DFT results

first transition state in the aqueous cleavage of the Al-O bond of [Al(OH)3-OSi(OH)3]⁻ (a cluster model of a silicate of Al) by HF2⁻, 3 further explicit waters, etchant at 1 mol/L, a path on which the metal first binds the new group; at this point: Al-F forms and H transfer
functional: B3LYP-D4/C-PCM
remark: continuum solvation is poor at so high a charge
Al–O distance to the leaving group: 1.771 Å
magnitude of the imaginary wavenumber: 121 cm-1
bond-forming Al–F distance: 2.253 Å
forming bond–leaving group bond angle: 84 degrees

the first intermediate in the aqueous cleavage of the Al-O bond of AlCl2(H2O)-OAl(OH)2(H2O) (a cluster model of Al2O3) by HF2⁻, 3 further explicit waters, etchant at 1 mol/L, a path on which the metal first binds the new group; at this point: with the bond whole and a new group other than water on the metal
functional: B3LYP-D4/C-PCM
Al–O distance to the leaving group: 1.916 Å
interatomic distance between Al and F in the new bond: 1.793 Å
angle between the newly formed bond and the leaving-group bond: 91 degrees